Calculated properties

1. cubic HgLaScCd [F-43m, cubic]: HSE06 E_f -0.41 eV per atom
2. trigonal ordered LiBa0.5Sr0.5Sb [P-3m1, trigonal]: r2SCAN cell volume per atom 30.1 Å³/atom
3. orthorhombic GaAlNAs [Pmn21, orthorhombic]: PBEsol E_f -0.34 eV per atom
4. Sr2CuZn [R3m], +2.4% uniaxial strain along [11-20]: vdW-DF3-opt2 electronic DOS in a window of about ±0.2 eV centered on the Fermi energy 0.672 states/eV per atom, Fermi-surface average of v_F 4.979 10⁵ m/s
5. tetragonal TiVPd2Si4 [P4/mmm, tetragonal]: HSE06 (remark: without LO-TO splitting) highest-frequency Γ mode without LO–TO splitting 359 cm-1
6. cubic KRbSe [F-43m, cubic]: r2SCAN cell volume per atom 40.8 Å³/atom
7. cubic IrRh3 [Pm-3m, cubic]: PBEsol cell volume per atom 13.6 Å³/atom
8. tetragonal TiIrAgAl6 [P4mm, tetragonal]: r2SCAN E_f -0.20 eV per atom
9. orthorhombic Sc3Ir2Cu [Cmmm, orthorhombic]: HSE06 calculated band-gap energy 0.00 eV
10. tetragonal RhPd5 [P4/mmm, tetragonal], -3% biaxial strain in the (100) plane, other dimensions held: r2SCAN electronic DOS in a window of about ±0.2 eV centered on the Fermi energy 1.768 states/eV per atom, strain energy E_s 40.12 meV/atom, half-trace of the in-plane stress tensor (compression negative) -15.93 GPa
11. orthorhombic Be2PN3 [Cmc21, orthorhombic]: TASK calculated band-gap energy 6.21 eV
12. monoclinic ordered Hf1.5Zr0.5N2Se [Cm, monoclinic]: PBEsol mean clamped-ion dielectric constant 10.15, n_∞ (orientational average) 3.187